DFT results

LiRh2Al in Fm-3m / PBEsol+DMFT / largest long-lived d-shell local moment in the paramagnetic state 0.048 Bohr magnetons / highest instantaneous on-site magnetic moment of the d electrons 1.110 Bohr magnetons / quasi-particle mass in units of the bare band mass 1.120
trigonal AlGa<sub>2</sub>P<sub>2</sub>As in P3m1, no. 156 / MS0 / harmonic average of the effective mass of holes over crystal directions 0.256 m₀
orthorhombic Ni<sub>4</sub>Pt<sub>2</sub>FeMn in C222, no. 21 / AM05 / net magnetic moment μ 1.14 μ_B/atom
rhombohedral AlKC<sub>2</sub>O<sub>6</sub> in R-3, no. 148 / r2SCAN-L / CBM effective mass 1.37 m₀
monoclinic In<sub>5</sub>P<sub>3</sub>As<sub>2</sub> in C2, no. 5 / MACE-MPA-0 (machine-learned potential) / Voigt–Reuss–Hill shear modulus 25.76 GPa / Young's modulus (Voigt–Reuss–Hill average) 68.02 GPa / Voigt-Reuss-Hill Poisson ratio ν<sub>VRH</sub> 0.320 / theoretical Vickers hardness (H<sub>v</sub>, empirical model) 3.889 GPa / isotropic aggregate V<sub>P</sub> 4.464 km s⁻¹ / transverse elastic wave velocity in the polycrystal 2.295 km s⁻¹
Au2InSn3 in P-4m2 / HSE06 / electronic DOS in a window of about ±0.2 eV centered on the Fermi energy 0.327 states/eV per atom
tetragonal SnSi<sub>6</sub>C in P-42m, no. 111, +2.4% biaxial strain parallel to (001), zero out-of-plane strain / r²SCAN / strain energy E<sub>s</sub> 14.54 meV/atom / average of the two in-plane principal stresses (tension taken as positive) 4.933 GPa
rhombohedral MgB<sub>2</sub>GeO<sub>6</sub> in R-3, no. 148 / RPA@r2SCAN / formation energy -2.53 eV per atom
HfMoS2Te2 in P-6m2 / rev-vdW-DF2 (remark: without LO-TO splitting) / ω<sub>max</sub>(Γ) 365 1/cm
Ni3Sb in Pm-3m / HISS (remark: without LO-TO splitting) / ω<sub>max</sub>(Γ) 264 1/cm
cubic TiCsFrCl<sub>6</sub> in F-43m, no. 216 / HSE06 (remark: doubtful: it includes the strain energy of another functional's geometry) / formation energy referenced to the Fm-3m phases of Fr<sub>2</sub>TiCl<sub>6</sub> and Cs<sub>2</sub>TiCl<sub>6</sub> 0.506 meV/atom
orthorhombic Cu<sub>2</sub>MgSiSe<sub>4</sub> in Pmn2<sub>1</sub>, no. 31, under +2.25% shear between [010] and [100] / optB88-vdW / computed E<sub>gap</sub> 0.76 eV
orthorhombic gallium(I) chloride (GaCl) in Cmcm, no. 63 / PBEsol0 / computed E<sub>gap</sub> 1.37 eV
rhombohedral HfNa<sub>2</sub>TeO<sub>6</sub> in R-3, no. 148 / HSE06 / computed E<sub>gap</sub> 4.96 eV
monoclinic CuCrTe<sub>4</sub> in P2/m, no. 10, (100) plane strained biaxially by -1.5% / LDA / electronic DOS in a window of about ±0.2 eV centered on the Fermi energy 0.433 states/eV per atom / spin polarisation of the electronic states near the Fermi level -25.45 % / largest on-site spin moment 2.688 Bohr magnetons
rhombohedral InB<sub>3</sub>As<sub>2</sub>Sb<sub>2</sub> in R3m, no. 160 / r²SCAN / lowest q = 0 optical phonon frequency ν<sub>opt</sub> (minus sign if imaginary) 45.49 1/cm
ScIn2N3 in P-3m1 / PBEsol / lowest q = 0 optical phonon frequency ν<sub>opt</sub> (minus sign if imaginary) 107.5 1/cm
rhombohedral TlLaSe<sub>2</sub> in R-3m, no. 166 / r²SCAN / Debye temperature Θ<sub>D</sub> from the average sound velocity 185.6 K
rhombohedral Al<sub>4</sub>BAs<sub>3</sub>Sb<sub>2</sub> in R3m, no. 160 / PBEsol / K<sub>0</sub> 66 GPa
trigonal Sn<sub>3</sub>Ge<sub>2</sub>Si<sub>3</sub> in P3m1, no. 156, at a pressure of 1 GPa / PET-OMat-S (machine-learned potential) / volume 26.3 A^3/atom
tetragonal Cu<sub>4</sub>NiCo in P4/mmm, no. 123 / AM05 / net magnetic moment μ 0.27 μ_B/atom
half-Heusler IrTiAs / PET-OMat-S (machine-learned potential) (remark: without LO-TO splitting) / ω<sub>max</sub>(Γ) 237 1/cm
ZnO2 in Pa-3, +1% biaxial strain in the (001) plane / HSE06 (remark: without LO-TO splitting) / ω<sub>max</sub>(Γ) 966 1/cm
orthorhombic NiCoPd<sub>2</sub>Ca<sub>2</sub>P<sub>4</sub> in C222, no. 21 / PET-OMat-S (machine-learned potential) (remark: without LO-TO splitting) / ω<sub>max</sub>(Γ) 385 1/cm
rhombohedral AuAg<sub>3</sub>Se<sub>2</sub> in R32, no. 155 / optB88-vdW / electronic DOS in a window of about ±0.4 eV centered on the Fermi energy 0.102 states/eV per atom
cubic Au<sub>3</sub>HfS<sub>4</sub> in P-43m, no. 215 / HISS / lowest q = 0 optical phonon frequency ν<sub>opt</sub> (minus sign if imaginary) -32.77 1/cm
cubic GaLu<sub>3</sub>N in Pm-3m, no. 221, constrained to the Sc<sub>3</sub>GaN lattice / HSE06 / electronic DOS in a window of about ±0.2 eV centered on the Fermi energy 0.250 states/eV per atom
cubic NiZnH<sub>3</sub> in Pm-3m, no. 221 / PBEsol / lowest q = 0 optical phonon frequency ν<sub>opt</sub> (minus sign if imaginary) -80.50 1/cm
tetragonal ZnRh<sub>2</sub>Si in P4/mmm, no. 123, constrained to the Rh<sub>2</sub>ZnAl lattice / r²SCAN / resistivity–mean free path product in the basal plane 12.62 10⁻¹⁶ Ω m² / (ρλ)_c 26.73 10⁻¹⁶ Ω m²
cubic Nb<sub>3</sub>TaC<sub>4</sub> in Pm-3m, no. 221 / HSE06 / lowest q = 0 optical phonon frequency ν<sub>opt</sub> (minus sign if imaginary) 176.1 1/cm
hexagonal VW<sub>4</sub>C<sub>5</sub> in P-6m2, no. 187 / HSEsol / computed E<sub>gap</sub> 0.00 eV
orthorhombic Ga<sub>2</sub>In<sub>2</sub>P<sub>3</sub>Sb in Amm2, no. 38 / PBEsol / lowest q = 0 optical phonon frequency ν<sub>opt</sub> (minus sign if imaginary) 28.80 1/cm